Computed values

## Si0.66Ba0.2La0.08Al0.06O1.323N0.271 glass
r2SCAN+U with HSE06's shift results
remark: a learned potential made the glass
calculated Tauc gap energy ET: 5.355 eV
refractive index at 633 nm: 1.709